DFT results

compound; symmetry; system; theory; remark; trap level Et − Ev (2+/1+) [eV]; trap depth Ec − Et (2+/1+) [eV]
alpha-quartz SiO2; P3221; vacancy of O next to a vacancy of Si, net spin 0 μB at charge +2 and 1 μB at charge +1, in a metastable form at charge +1; r2SCAN; "one charge is never the lowest (negative U); an unsure charge correction; this method missed its lab check"; 2.60; 4.01